1. reaction RhCp(CO)2* → RhCp(CO)* + CO* on Rh(111) precovered with 5.1 O per nm², supercell area of 1.57 nm²: RPBE//rev-vdW-DF2 (remark: the saddle has no imaginary mode on a rigid slab) intrinsic activation energy of the surface step, from the adsorbed reactant 0.04 eV, ETS relative to the gas-phase reactant -0.73 eV, ΔETS relative to the clean surface (gas-phase reference for both) 0.66 eV
2. amorphous Al2O3 on monolayer MoS2, O atom (bonded to 3 Al at 1.72 to 1.82 Å; 2.4 Å from the defect's centre; 2.6 Å into the amorphous Al2O3 from the interface) at an O dangling bond (backed by one Al) (charge -1; 1.3 Å into the amorphous Al2O3 from the interface) in a stack: PBEsol ΔSCF on HSE06+D3(BJ) geometries (remark: atoms' shifts narrowly missed their lab check; one small model of the interface) O 1s core-level shift relative to the same atom in the defect-free structure -1.57 eV, O 1s chemical shift due to initial-state effects, relative to the same atom in the defect-free system -1.58 eV, final-state component of the O 1s CLS vs. the same atom in the defect-free cell 0.01 eV
3. Ni adatom on a free-standing InSe monolayer containing a single top-layer Se vacancy, adsorbed from above, 63-atom sheet supercell: HSE06+rVV10 on r2SCAN+rVV10 geometries energy of the highest occupied state referenced to the atom-side vacuum level -6.07 eV, energy of the lowest unoccupied state referenced to the atom-side vacuum level -4.25 eV
4. CH3C(CH3)O on N/Ti-terminated TiN(100): detailed balance with unit sticking on rev-vdW-DF2 (remark: this method missed its lab check on binding energies) base-10 logarithm of the desorption rate constant in s⁻¹ at 200 °C 8.7, base-10 logarithm of the desorption rate constant in s⁻¹ at 300 °C 10.4, base-10 logarithm of the desorption rate constant in s⁻¹ at 400 °C 11.5
5. tetragonal (P42/nmc) HfO2 with Al on 6.25% of the cation sites and compensating vacancies on 1.56% of the O sites, clamped to the polar phase's (111) plane at +2% biaxial strain, in its own lowest orientation, one quasi-random Hf30Al2O63 cell: GGA-PBEsol (remark: the same calculation in r2SCAN+rVV10 missed its lab check; the tetragonal cell is distorted, and is tetragonal only on average) orientationally averaged static dielectric constant, clamped cell 35.0, clamped out-of-plane static dielectric constant, with the fourfold axis tilted about 55° from the normal 27.4, lowest principal clamped static permittivity ε^S 22.1, intermediate principal clamped static permittivity ε^S 32.2, largest principal static dielectric constant at fixed strain 50.8
6. cyclo[C(CHCH)CHCHCHCH]_ads → cyclo[C(CHC)CHCHCHCH]_ads + H_ads at the nickel (111) surface: RPBE//rev-vdW-DF2 (remark: not checked against measurements) ΔrE for separately adsorbed species 0.02 eV
7. the aqueous cleavage of the Si-Si bond of Si(OH)-Si at a corner of a ten-atom cage cut from silicon and capped with H, as on a (111) face (a cluster model of silicon) by water, 3 further explicit waters, in pure water, associative path: ωB97M-V/C-PCM//B3LYP-D4 (remark: this method missed its lab check) Gibbs free energy barrier at 25 °C (largest rise from the reactants or any preceding minimum) 113.6 kJ/mol, log₁₀(k_TST/s⁻¹) per bond (pure H₂O, 25 °C) -7.1
8. bare rutile-phase TiO2 (110) substrate, Cl atom (bonded to Ti of the surface) of the adsorbed product of the step MoO2Cl2 → MoO2Cl* + Cl*, θ = 0.87 nm⁻²: r2SCAN+rVV10 (remark: the product may have lower forms) Cl–Ti bond length to the surface 2.21 Å, perpendicular height above the outermost heavy atom of the adsorbate-free substrate 1.3 Å
9. otherwise H-covered Ge(001) with a (2×1) reconstruction, reaction SbH3(g) → SbH2* + H* (dissociative adsorption) at the two atoms of one dimer (bare Ge and bare Ge), 2.56 nm² supercell: r2SCAN+rVV10 interatomic distance of the newly created Sb-Ge bond in the reaction product 2.64 Å, interatomic distance of the newly created H-Ge bond in the reaction product 1.54 Å
10. isolated system of one neutral silicon atom and one neutral molybdenum atom, lowest-energy state found, ratio of the interatomic potential to the unscreened nuclear repulsion: scalar-relativistic r2SCAN (remark: not checked against measurements) screening function at an interatomic distance of 0.2 Å 0.254, screening function at an interatomic distance of 0.25 Å 0.194, screening function at an interatomic distance of 0.3 Å 0.152, screening function at an interatomic distance of 0.35 Å 0.123, screening function at an interatomic distance of 0.4 Å 0.101, screening function at an interatomic distance of 0.45 Å 0.0825
11. the aqueous equilibrium C2H9N2⁺ ⇌ C2H8N2 + H⁺, ligand, in any protonation state: ethylenediamine: LC-ωPBE-D3(BJ)/SMD//B3LYP-D4 with no outer waters and a literature proton hydration energy (remark: the same calculation in ωB97M-V/SMD missed its lab check; the method's mean absolute error on like measurements is 3.8 log units) pKa (25 °C) 11.6
12. the gas-phase dissociative ionization e⁻ + CHFCl2 → CHCl2 + F⁺ + 2 e⁻: r2SCAN-D4//ωB97X-D3(BJ) thermodynamic threshold energy at 0 K 22.00 eV
13. AlRu in Pm-3m, self-supporting film (orientation (111), thickness 0.43 nm), atomic layers: 5, termination: Al on both faces: RPBE on rescaled r2SCAN geometries (remark: functionals differ widely on its moments) maximum atomic magnetic moment 0.00 μB
14. amorphous SiO2 with 4.1 F/nm², ligand transfer F* + Si(CH3)4 → CH3* + SiF(CH3)3, which hands CH3 to a top Si atom (originally bonded to 3 O and 1 F), 1.45 nm² supercell: r2SCAN+rVV10 (remark: one patch of a glass that a learned potential made) new carbon–silicon bond length in the product 1.83 Å
15. gas-phase reaction SiH3N(CH3)2 → SiH3NCH3 + CH3: optB88-vdW//PBE0-D3(BJ) (remark: not checked against measurements) molar reaction enthalpy at 298 K 337.5 kJ/mol
16. InGaZnO4 in P2/m, W on In's site next to a vacancy of Zn, Ga and Zn ordered in rows, charge +2, spin 1/2, on the In site with 6 O at a mean 2.19 Å, about C1 symmetry, nucleus: Ga with 4 O at 1.85 to 1.88 Å, 2.54 Å from the atom with the most spin: DD-PBE0 on HSE06 geometries (remark: not fully relaxed) ⁶⁹Ga quadrupole coupling constant 13.8 MHz, N↑ − N↓ in the atom's Voronoi cell -0.004 electrons
17. SiH4/β-Si3N4(10-10) (clean surface), molecular adsorption, coverage 0.76 nm⁻²: rev-vdW-DF2//r2SCAN+rVV10 (remark: not checked against measurements; at best metastable, as a reacted form is lower in r2SCAN+rVV10) adsorption energy (negative if bound) -0.60 eV
18. single Ir adatom on Ir(110)-(1×2), with missing rows: transition-state theory on PBEsol with r2SCAN+rVV10's prefactor (remark: the same calculation in r2SCAN+rVV10 missed its lab check on barriers) single-path hopping rate in the most favorable direction at 25 °C 3.3e-11 s⁻¹, single-path hopping rate in the most favorable direction at 100 °C 1.1e-06 s⁻¹, single-path hopping rate in the most favorable direction at 250 °C 0.17 s⁻¹, single-path hopping rate in the most favorable direction at 400 °C 130 s⁻¹
19. amorphous AlOF, reaction Al* + pyridine(g) → Al(py)* (py = pyridine) at a top Al atom (originally bonded to 4 F and 2 O), in a rebuilt form of the surface, 1.39 nm² cell: rev-vdW-DF2//r2SCAN+rVV10 (remark: not checked against measurements; a state may be metastable; one site of one small amorphous model) reaction energy of the ligand's uptake -1.34 eV
20. gas-phase dissociative ionization e⁻ + AuMe(CNMe) → Au(CNMe)⁺ + CH3 + 2 e⁻, CNMe: methyl isocyanide: PBE0-D3(BJ)//ωB97X-D3(BJ) (remark: not checked against measurements) thermodynamic threshold energy at 0 K 9.78 eV
21. GaAs (F-43m) with C on 1.56% of the As sites (3.4×10²⁰ cm⁻³), periodic array of neutral dopants, at the undoped r2SCAN lattice: r2SCAN meta-GGA (remark: the same calculation in HSE06 missed its lab check) SOC correction to m*_opt for the undoped host with rigid bands filled to the same hole density 23 %
22. gaseous Sb(OSiMe3)3: PBE0-D3(BJ) molecular dipole 1.15 D, E_HOMO -7.52 eV, computed E_gap (HOMO-LUMO) 6.93 eV, ZPE correction to the electronic energy 907.7 kJ/mol, entropy at 298 K and standard pressure 765 J/(mol K), harmonic wavenumber of the strongest infrared band 920 cm-1
23. a-InGaZnO (In:Ga:Zn = 2:1:1), O atom (bonded to 1 In, 1 Ga and 1 Zn; to 2 In, 1 Ga and 1 Zn without the defect; 2.84 Å from the defect) at an O vacancy (charge 0; the missing O was bonded to 3 In and 1 Zn; nearest metals Zn at 1.7 Å, In at 1.8 Å, In at 2.2 Å, In at 2.6 Å and Zn at 3.5 Å): LAK on r2SCAN geometries (remark: such values missed their lab check; a learned potential made the glass) C_Q(¹⁷O) 4.37 MHz
24. an interstitial N2 molecule in amorphous In-Ga-Zn oxide (In:Ga:Zn = 2:1:3), at a site beside a void where it rests at charge 0 as an N2 molecule, with N bonded to no metal, and N bonded to Zn at 2.48 Å, Fermi level at the conduction band minimum, against N2 gas: r2SCAN meta-GGA (remark: a learned potential made the glass; not checked against measurements; without dispersion; one site in one model) formation energy of the defect in the 0 charge state 1.15 eV
25. TiO2 (rutile phase, 8-f.u. supercell, 4 Ti replaced with Zr), one quasi-random cell, stress-free, space group P1, the ideal rutile cell's axes a ≤ b, single domain at 0 K and fixed strain: GGA-PBEsol (remark: the same calculation in r2SCAN+rVV10 missed its lab check; the cell is polar, so this may be a frozen ferroelectric's response; undoped rutile TiO2 comes out much too soft) differential permittivity along c averaged over fields from −1 to +1 MV/cm 155, P_ind (1 MV/cm, c axis, stiffer polarity) 10.31 μC/cm², electrostatic energy density stored under a c-axis field of 1 MV/cm in the stiffer sense 4.71 J/cm³, dielectric polarization induced by a c-axis bias of 1 MV/cm of the softer polarity 16.96 μC/cm², energy storage density at 1 MV/cm in the softer direction along the c axis 8.63 J/cm³
26. Si, point defect Fe_i, neutral defect with 2 unpaired electrons: HSE06 hybrid DFT (remark: from a small supercell, whose images affect the defect strongly) radial distance R of the 4 nearest Si atoms from Fe 2.39 Å, Fe–Si stretching force constant for the 4 nearest Si neighbors 3.1 eV/Å², 5th to 10th shortest Fe–Si interatomic distance 2.73 Å, bond-stretching force constant k between Fe and its 5th through 10th closest Si atoms 1.1 eV/Å²
27. gas-phase H-loss channel [SiH2ClBr]⁺ → [SiHClBr]⁺ + H: ωB97M-V//ωB97X-D3(BJ) (remark: not checked against measurements) 0 K dissociation energy 0.82 eV
28. InAl7N8 in Cm, C on In's site, an ordered alloy: r2SCAN meta-GGA nearest-neighbour distance dNN of C (neighbour: N), charge +1 1.57 Å, distance of the C atom from the lattice site, charge +1 0.03 Å, nearest-neighbour distance dNN of C (neighbour: N), charge 0 1.47 Å, distance of the C atom from the lattice site, charge 0 0.65 Å, nearest-neighbour distance dNN of C (neighbour: N), charge -1 1.58 Å, distance of the C atom from the lattice site, charge -1 0.96 Å
29. SiH3(NEt2) adsorbed on bare CoSi2(111), ending in a Si-Co-Si trilayer, coverage 0.91 per nm², reacted: split into SiC4H12N (on Co and Si) and H (on Co and Si), 1 Si-H bond opened: r2SCAN+rVV10 (remark: not checked against measurements; other products may be lower) energy of reactive adsorption from the gas phase, negative for exothermic adsorption -2.80 eV
30. dissociation of SeO⁺ into Se and O⁺ in the gas phase: ωB97M-V//ωB97X-D3(BJ) (remark: not checked against measurements) 0 K dissociation energy 8.08 eV
31. monoclinic HfO2, point defect Sn_Hf, charge +1, spin 1/2, about C1 symmetry, nucleus: Hf with 7 O at 2.03 to 2.21 Å, 2.17 Å from the atom with the most spin: PBEsol on HSE06 geometries N↑ − N↓ in the atom's Voronoi cell -0.009 electrons
32. AlHCl(ads) → AlH(ads) + Cl(ads) on the Co(0001) surface: RPBE//rev-vdW-DF2 (remark: the saddle is mainly another motion than the bond's breaking) intrinsic activation energy of the surface step, from the adsorbed reactant 0.03 eV